Simulation summary

Calculations on SrWON2 in P1 with DFT-r2SCAN yield a convex hull distance ΔE_hull of 0.0 meV per atom, a cohesive energy (E_coh) of 6.04 eV per atom, a crystal density of 8.13 g/cm³ and a formation energy with SOC of -1.592 eV per atom. Calculations on the (010) surface of HfSiTe4 in Cmc21 (ending in Te over Te and Te) with r²SCAN+rVV10 yield a perpendicular relaxation of the outermost tellurium atoms away from the slab's central plane of -0.03 Å. With DFT-r2SCAN, we obtain for the (100) surface of GaAl3N4 in Pmn21 (ending in Al2N2 over GaAlN2 and, on the other side, ending in GaAlN2 over Al2N2) a mean surface energy γ of 2.37 J/m^2, an occupied surface-state level above the bulk VBM of 0.20 eV, an onset of empty surface states below the bulk CB edge of 0.60 eV and an average tensile surface stress (τ11 + τ22)/2 of -0.9 N/m. With r²SCAN with HSE06 band edges, we obtain for the F_Se defect in kesterite copper magnesium tin selenide (in the growth environment that most promotes this defect) (remark: further charges may be stable) a defect formation energy at mid-gap of 1.79 eV. With r²SCAN with HSE06 band edges, we obtain for the Si_B defect in Sr2BN2F in No. 62 a number of unpaired electrons in the +1 charge state of 0.00, a number of unpaired electrons in the 0 charge state of 1 and a number of unpaired electrons in the -1 charge state of 0.00. With DFT-r2SCAN, we obtain for the (110) surface of Mn8N in I4/mmm (ending in Mn over 2 Mn) a work function of 4.33 eV. With r²SCAN+rVV10, we obtain for the (001) face of La6SbP2Te3 in No. 12 (terminated by half a plane of Sb, with La beneath) a perpendicular relaxation of the outermost antimony atoms away from the slab's central plane of 0.08 Å. With r²SCAN+rVV10 with HSE06 band edges, we obtain for As vacancy in K3Ag3As2 in R-3m a number of unpaired electrons in the +1 charge state of 0.00 and a number of unpaired electrons in the 0 charge state of 1. With r²SCAN+rVV10 on a learned potential's paths, we obtain for migration of the K vacancy in potassium tetrachloroplatinate in No. 123 (ion charge: 1, path: the easiest that leads in all three directions) an Em (3D) of 0.82 eV. With r²SCAN with HSE06 band edges, we obtain for Cl on O's site in high-pressure clinoenstatite (MgSiO3) in C2/c (site 8f at 0.12 0.27 0.13, in the growth that favours it most) (remark: further charges may be stable) an E_f(q = +1, EF = E_VBM) of -1.23 eV, an E_f(q = 0, EF = E_VBM) of 4.31 eV and an E_f(q = -1, EF = E_VBM) of 9.76 eV. Calculations on the Mg_La defect in SrLaInO4 in No. 29 with r²SCAN with HSE06 band edges yield an E_ZPL (electron capture, initial charge 0) of 3.27 eV, a Franck–Condon relaxation energy on electron trapping by the 0 charge state of 1.29 eV, a mean energy of the phonons coupled to electron capture by a center of charge 0 of 47 meV, a lower bound on the HR factor for electron capture at charge 0 of 27.6, a configuration-coordinate crossing-point barrier for electron capture by the 0 charge state of 0.76 eV and a vertical emission energy for radiative electron capture by the 0 state of 1.98 eV. Calculations on the (001) surface of CaMnO3 in Pnma (ending in 2 O over O) with r²SCAN+U yield an E_surf of 1.41 J/m^2.